H8Co3P2O12 (P21/c)
functional: PBEsol
ΘD (elastic): 532.6 K

intermetallic La9Fe2Sn3 (P-3m1)
functional: r²SCAN
formation enthalpy: -0.43 eV per atom

Ag2CdSiS2Se2 (C2), -1.6% biaxial strain in the (001) plane
functional: PBEsol
remark: doubtful
hole eff. mass (directional harmonic avg.): 0.981 mₑ

Fe3Pd5 (Cmmm), spins alternating (100) planes
functional: PBEsol+SOC
net spin moment: 0.00 Bohr magnetons per atom